Simulation summary

r²SCAN predicts that a sheet of GeBrI (under an in-plane biaxial strain of +1%) (remark: doubtful) has a valence band maximum below the vacuum level of 6.74 eV.
MACE-MPA-0+D3(BJ) (machine-learned potential) predicts that the cesium rubidium lead bromide CsRbPb₂Br₆ (space group P4/mmm) has a formation energy per atom of -1.52 eV/atom.
GGA-PBE predicts that mu-Nb₆Fe₇ (space group R3̄m) ((0001) in-plane biaxial strain of +2%) has an out-of-plane strain ε⊥ for the (0001) orientation of -1.608 %.
GGA-PBE predicts that thortveitite-type Sc₂Si₂O₇ ((001) in-plane biaxial strain of -2%) has a largest Sc–ligand distance in the first coordination shell of 2.177 Å and an out-of-plane strain ε⊥ for the (001) orientation of 1.994 %.
r²SCAN gives HfZr₂CN₂ (space group I4mm) ((001) in-plane biaxial strain of +2.4%, no out-of-plane cell relaxation) a near-Fermi-level density of states (DOS, window half-width ≈ 0.2 eV) of 0.272 states/eV per atom.
r²SCAN predicts that the Au-Cu-Sn compound AuCu₅Sn₆ (space group P3̄m1) has a lattice constant a of 4.177 Å, a lattice constant c of 15.35 Å, a crystal density of 8.784 g/cc, a nearest-neighbor distance averaged over all atoms of 2.617 Å, a min. Au–1NN distance of 2.689 Å and a largest Au–ligand distance in the first coordination shell of 2.825 Å.
MACE-MPA-0+D3(BJ) (machine-learned potential) gives the magnesium cadmium zinc oxide MgCdZnO₃ (space group P2₁) a mean atomic volume of 13.3 Å³/atom.
GGA-PBE predicts that the iron hafnium niobium oxide FeHf₂NbO₈ (space group Cmm2) has a largest local magnetic moment (spin contribution) of 3.971 μB.
GGA-PBE gives the cadmium manganese oxide CdMnO₂ (space group R3̄m) ((0001) in-plane biaxial strain of +0.75%) (remark: not the ground state) a mean atomic volume of 12.5 Å³/atom.
GGA-PBE predicts that the yttrium indium aluminum nitride YIn₂AlN₄ (space group I4/mmm) has a computed energy gap of 0.33 eV.
LDA gives the lead mercury selenide Pb₃HgSe₄ (space group R3m) a conduction-band effective mass of 0.45 m₀.
GGA-PBE predicts that TiSnGe₂O₈ (space group Cmmm) has a mean atomic volume of 10.9 Å³/atom.
SevenNet-l3i5+D3(BJ) (machine-learned potential) gives the lithium hafnium nitride Li₂HfN₂ (space group P3̄m1) (remark: without LO-TO splitting) a highest Γ-point phonon frequency of 608 cm-1.
LDA predicts that the K-Co-Ga compound KCo₂Ga₉ (space group P6/mmm) has a formation energy per atom of -0.27 eV/atom.
GGA-PBE gives the scandium gallium aluminum nitride ScGa₂Al₂N₅ (space group C2/m) a mean atomic volume of 9.6 Å³/atom.
r²SCAN predicts that the tantalum vanadium niobium carbide Ta₂VNb₃C₆ (space group C2/m) has a mean atomic volume of 10.9 Å³/atom.